DFT results

1. an isolated pair of neutral Sn and W atoms, lowest electronic state found, spin-unrestricted: scalar-relativistic r2SCAN spin-squared expectation value ⟨S²⟩ at 0.4 Å 6.01, spin-squared expectation value ⟨S²⟩ at 0.45 Å 2.00, spin-squared expectation value ⟨S²⟩ at 0.5 Å 0.85, spin-squared expectation value ⟨S²⟩ at 0.6 Å 0.00, spin-squared expectation value ⟨S²⟩ at 0.7 Å 0.00, spin-squared expectation value ⟨S²⟩ at 0.8 Å 0.00
2. single gas-phase pair of neutral Co and Cd atoms, lowest electronic state found, spin-unrestricted: scalar-relativistic r2SCAN spin-squared expectation value ⟨S²⟩ at 0.3 Å 0.75, spin-squared expectation value ⟨S²⟩ at 0.35 Å 0.75, spin-squared expectation value ⟨S²⟩ at 0.4 Å 0.77, spin-squared expectation value ⟨S²⟩ at 0.45 Å 3.76, spin-squared expectation value ⟨S²⟩ at 0.5 Å 0.76, spin-squared expectation value ⟨S²⟩ at 0.6 Å 0.76
3. single gas-phase pair of neutral K and V atoms, lowest electronic state found, spin-unrestricted: scalar-relativistic r2SCAN spin-squared expectation value ⟨S²⟩ at 0.5 Å 0.00, spin-squared expectation value ⟨S²⟩ at 0.6 Å 0.00, spin-squared expectation value ⟨S²⟩ at 0.7 Å 0.00, spin-squared expectation value ⟨S²⟩ at 0.8 Å 2.01, spin-squared expectation value ⟨S²⟩ at 0.9 Å 2.00, spin-squared expectation value ⟨S²⟩ at 1 Å 6.01
4. an isolated pair of neutral Ar and In atoms, lowest electronic state found, spin-unrestricted: scalar-relativistic r2SCAN spin-squared expectation value ⟨S²⟩ at 2 Å 0.76, spin-squared expectation value ⟨S²⟩ at 2.2 Å 0.76, spin-squared expectation value ⟨S²⟩ at 2.4 Å 0.76, spin-squared expectation value ⟨S²⟩ at 2.6 Å 0.76, spin-squared expectation value ⟨S²⟩ at 2.8 Å 0.76, spin-squared expectation value ⟨S²⟩ at 3 Å 0.76
5. single gas-phase pair of neutral Nb and Ba atoms, lowest electronic state found, spin-unrestricted: scalar-relativistic r2SCAN spin-squared expectation value ⟨S²⟩ at 0.35 Å 0.75, spin-squared expectation value ⟨S²⟩ at 0.4 Å 0.75, spin-squared expectation value ⟨S²⟩ at 0.45 Å 3.76, spin-squared expectation value ⟨S²⟩ at 0.5 Å 3.76, spin-squared expectation value ⟨S²⟩ at 0.6 Å 1.17, spin-squared expectation value ⟨S²⟩ at 0.7 Å 3.79
6. an isolated pair of neutral Ir and Pt atoms, lowest electronic state found, spin-unrestricted: scalar-relativistic r2SCAN spin-squared expectation value ⟨S²⟩ at 1.6 Å 3.77, spin-squared expectation value ⟨S²⟩ at 1.8 Å 3.77, spin-squared expectation value ⟨S²⟩ at 2 Å 3.77, spin-squared expectation value ⟨S²⟩ at 2.2 Å 3.81
7. an isolated pair of neutral Mo and Pt atoms, lowest electronic state found, spin-unrestricted: scalar-relativistic r2SCAN spin-squared expectation value ⟨S²⟩ at 0.35 Å 2.00, spin-squared expectation value ⟨S²⟩ at 0.4 Å 2.02, spin-squared expectation value ⟨S²⟩ at 0.45 Å 2.02, spin-squared expectation value ⟨S²⟩ at 0.5 Å 6.00, spin-squared expectation value ⟨S²⟩ at 0.6 Å 6.01, spin-squared expectation value ⟨S²⟩ at 0.7 Å 6.06
8. an isolated pair of neutral Tc and Cd atoms, lowest electronic state found, spin-unrestricted: scalar-relativistic r2SCAN spin-squared expectation value ⟨S²⟩ at 0.8 Å 3.76, spin-squared expectation value ⟨S²⟩ at 0.9 Å 3.76, spin-squared expectation value ⟨S²⟩ at 1 Å 3.76, spin-squared expectation value ⟨S²⟩ at 1.1 Å 3.76, spin-squared expectation value ⟨S²⟩ at 1.2 Å 3.76, spin-squared expectation value ⟨S²⟩ at 1.3 Å 3.75
9. single gas-phase pair of neutral N and Nb atoms, lowest electronic state found, spin-unrestricted: scalar-relativistic r2SCAN spin-squared expectation value ⟨S²⟩ at 0.45 Å 2.00, spin-squared expectation value ⟨S²⟩ at 0.5 Å 2.00, spin-squared expectation value ⟨S²⟩ at 0.6 Å 2.00, spin-squared expectation value ⟨S²⟩ at 0.7 Å 2.00, spin-squared expectation value ⟨S²⟩ at 0.8 Å 1.01, spin-squared expectation value ⟨S²⟩ at 0.9 Å 1.00
10. single gas-phase pair of neutral Ne and Sn atoms, lowest electronic state found, spin-unrestricted: scalar-relativistic r2SCAN spin-squared expectation value ⟨S²⟩ at 0.2 Å 0.00, spin-squared expectation value ⟨S²⟩ at 0.25 Å 0.00, spin-squared expectation value ⟨S²⟩ at 0.3 Å 0.00, spin-squared expectation value ⟨S²⟩ at 0.35 Å 0.00, spin-squared expectation value ⟨S²⟩ at 0.4 Å 0.00, spin-squared expectation value ⟨S²⟩ at 0.45 Å 0.00
11. single gas-phase pair of neutral Ne and V atoms, lowest electronic state found, spin-unrestricted: scalar-relativistic r2SCAN spin-squared expectation value ⟨S²⟩ at 0.9 Å 0.76, spin-squared expectation value ⟨S²⟩ at 1 Å 0.76, spin-squared expectation value ⟨S²⟩ at 1.1 Å 3.79, spin-squared expectation value ⟨S²⟩ at 1.2 Å 3.80, spin-squared expectation value ⟨S²⟩ at 1.3 Å 8.75, spin-squared expectation value ⟨S²⟩ at 1.4 Å 8.75
12. single gas-phase pair of neutral Ar and As atoms, lowest electronic state found, spin-unrestricted: scalar-relativistic r2SCAN spin-squared expectation value ⟨S²⟩ at 1.1 Å 0.76, spin-squared expectation value ⟨S²⟩ at 1.2 Å 0.76, spin-squared expectation value ⟨S²⟩ at 1.3 Å 0.76, spin-squared expectation value ⟨S²⟩ at 1.4 Å 0.76, spin-squared expectation value ⟨S²⟩ at 1.5 Å 0.76, spin-squared expectation value ⟨S²⟩ at 1.6 Å 0.76
13. single gas-phase pair of neutral As and Y atoms, lowest electronic state found, spin-unrestricted: scalar-relativistic r2SCAN spin-squared expectation value ⟨S²⟩ at 0.7 Å 2.00, spin-squared expectation value ⟨S²⟩ at 0.8 Å 2.00, spin-squared expectation value ⟨S²⟩ at 0.9 Å 2.00, spin-squared expectation value ⟨S²⟩ at 1 Å 2.01, spin-squared expectation value ⟨S²⟩ at 1.1 Å 2.01, spin-squared expectation value ⟨S²⟩ at 1.2 Å 2.00
14. single gas-phase pair of neutral Zn and Zr atoms, lowest electronic state found, spin-unrestricted: scalar-relativistic r2SCAN spin-squared expectation value ⟨S²⟩ at 0.7 Å 6.03, spin-squared expectation value ⟨S²⟩ at 0.8 Å 6.03, spin-squared expectation value ⟨S²⟩ at 0.9 Å 6.03, spin-squared expectation value ⟨S²⟩ at 1 Å 6.03, spin-squared expectation value ⟨S²⟩ at 1.1 Å 6.03, spin-squared expectation value ⟨S²⟩ at 1.2 Å 6.04
15. single gas-phase pair of neutral Na and Cs atoms, lowest electronic state found, spin-unrestricted: scalar-relativistic r2SCAN spin-squared expectation value ⟨S²⟩ at 2 Å 0.00, spin-squared expectation value ⟨S²⟩ at 2.2 Å 0.00, spin-squared expectation value ⟨S²⟩ at 2.4 Å 0.00, spin-squared expectation value ⟨S²⟩ at 2.6 Å 0.00, spin-squared expectation value ⟨S²⟩ at 2.8 Å 0.00, spin-squared expectation value ⟨S²⟩ at 3 Å 0.00
16. an isolated pair of neutral Hf and Ta atoms, lowest electronic state found, spin-unrestricted: scalar-relativistic r2SCAN spin-squared expectation value ⟨S²⟩ at 0.4 Å 0.76, spin-squared expectation value ⟨S²⟩ at 0.45 Å 8.76, spin-squared expectation value ⟨S²⟩ at 0.5 Å 0.75, spin-squared expectation value ⟨S²⟩ at 0.6 Å 0.76, spin-squared expectation value ⟨S²⟩ at 0.7 Å 0.75, spin-squared expectation value ⟨S²⟩ at 0.8 Å 0.75